Simulation summary

VSnS4 (P2/m), -0.8% uniaxial strain along [001]
functional: PBE+D3(BJ)
net spin moment: 0.12 μ_B/atom

tetragonal ZnMg2O3 (I4/mmm, No. 139), (001) in-plane biaxial strain of +0.75%
functional: SevenNet-0 (machine-learned potential)
strain energy: 0.861 meV/atom
average in-plane stress (σxx + σyy)/2 (tensile > 0): 1.849 GPa

rhombohedral Al2ScYP4 (R-3m, No. 166)
functional: PET-OMAD-S (machine-learned potential)
mean atomic volume: 18.0 Å3/atom

Rb4CdAsP (R3m)
functional: r2SCAN
mean atomic volume: 41.9 Å3/atom

orthorhombic ordered Mg0.5Zn0.5O (Cmmm, No. 65), (001) in-plane biaxial strain of -0.8%
functional: r2SCAN
wavenumber of the lowest-lying optical phonon at the Brillouin zone centre (negative if imaginary): 64.41 1/cm

Sn2GeSiO8 (C2), -1.5% biaxial strain in the (001) plane
functional: PBEsol
mean atomic volume: 15.4 Å3/atom

monoclinic Ta2ScLuO8 (P2, No. 3), (001) in-plane biaxial strain of +0.8%
functional: PBE
strain energy: 1.183 meV/atom
average in-plane stress (σxx + σyy)/2 (tensile > 0): 2.151 GPa

hexagonal Co4FeDy (P-6m2, No. 187), (0001) in-plane biaxial strain of -1%
functional: SevenNet-l3i5 (machine-learned potential)
strain energy: 1.667 meV/atom
average in-plane stress (σxx + σyy)/2 (tensile > 0): -1.931 GPa